cubic Sc2FeSe4 (Fd-3m, no. 227) by LDA → calculated band gap 0.00 eV
monoclinic Hf2Sb2TeSe (P21/m, no. 11), 3 GPa by HSEsol → calculated band gap 0.00 eV
monoclinic ordered Sn0.25Si0.75S2 (C2, no. 5), [010], [001] shear strain component = +3.6% by HSE06 → calculated band gap 3.34 eV
HfZrO4 (P21/m), +1% biaxial strain in the (001) plane by PBE → calculated band gap 4.19 eV